Simulation summary

DFT-PBEsol gives HgP4TeTl4 (R3m, no. 160) an enthalpy of formation of 0.15 eV/atom.